First-principles data

With PET-OMat-S (machine-learned potential), we obtain for Ni2Fe (001) (P2/m) (12.1 Å film) a surface energy γ of 2.20 J m⁻².

Calculations on Zn2PdPt (110) (Cmcm) (10.4 Å film) with PBE (remark: doubtful) yield a density of states within about 0.2 eV of the Fermi energy of 0.344 states/eV per atom.

With PBE, we obtain for FeCrTe2 (010) (Imm2) (17.1 Å film) a surface energy γ of 0.63 J m⁻².

Calculations on MoW2O9 (Cmmm) with HSE06 yield a theoretical VBM–CBM gap of 1.23 eV.

Calculations on a sheet of MoReS3Se (Pm) (3 layers) with rVV10 yield a density of states within about 0.2 eV of the Fermi energy of 0.537 states/eV per atom.

Calculations on SnHf2GeO8 (Pm) with LDA yield an enthalpy of formation of -2.82 eV per atom.

With PET-OMAD-S+D3(BJ) (machine-learned potential), we obtain for AlB3SbAs3 (R3m) a bulk elastic modulus of 104 GPa.

With PBE, we obtain for neutral Li_i in GaInCu2O4 (P-3m1) (32-atom cell) a maximum host-atom displacement Δr_max of 0.294 Å.

Calculations on neutral V_N (next to 1 Ga) in GaAlSr6N6 (P-6) (28-atom cell, from the pure elements) with PW91 (remark: doubtful: it includes the strain energy of another functional's geometry) yield a ΔEf of 1.46 eV.

Calculations on D019 GaTi3 (0001) (P6_3/mmc) (11.5 Å film) with LDA (remark: doubtful: it includes the strain energy of another functional's geometry) yield a surface energy γ of 2.27 J m⁻².

Calculations on face-centered cubic Hf (110) (4.7 Å film) with PBE (remark: doubtful: it includes the strain energy of another functional's geometry) yield a surface energy γ of 1.92 J m⁻².

With PBE, we obtain for Al2In2P3As (Pmm2) a bulk elastic modulus of 67 GPa.

Calculations on IrPtSi2 (Pmn21) with PET-MAD-S 1.6 (machine-learned potential) yield a modulus of rigidity (Hill average) of 101.7 GPa and a Young's modulus E in the Hill approximation of 256.9 GPa.

With PBE, we obtain for D019 SnFe3 a cell parameter a of 5.497 Å and a c-axis length of 4.313 Å. As measured, SnFe3 (P63/mmc) has a = 5.46, c = 4.36 Å (DO19).

Calculations on neutral V_Ti in TiBaO3 (Pm) (30-atom cell, from the pure elements) with MACE-MPA-0 (machine-learned potential) yield a ΔEf of 13.50 eV.

Calculations on Se substituting for Br in a sheet of CdBrI (under -0.8% of biaxial strain in its plane, 1 in 12) with PBEsol+D3 (remark: doubtful) yield a work function of 6.55 eV.